Task: estimate the optB86b-vdW on r2SCAN geometries result for dissolved Ge in W2C (P-31m) (rich limits set by the pure elements or spontaneous vacancies, ignoring other compounds) (remark: the same calculation in r2SCAN missed its lab check).
Answer: W-rich equilibrium activation enthalpy of diffusion via V_W, with its most stable site as the zero of energy 3.51 eV and equilibrium activation energy Q for diffusion via W vacancies in the C-rich limit, measured from its lowest-energy site 3.43 eV

Q: What does DFT (r2SCAN) give for Re solute in tungsten disilicide (WSi₂) (#139) (rich limits set by the pure elements or spontaneous vacancies, ignoring other compounds) (remark: this method missed its lab check; may not be converged with the cell's size; this route is in doubt)?
A: The W-rich equilibrium activation enthalpy of diffusion via V_W, with its most stable site as the zero of energy is 10.24 eV and the equilibrium activation energy Q for diffusion via W vacancies in the Si-rich limit, measured from its lowest-energy site is 9.31 eV.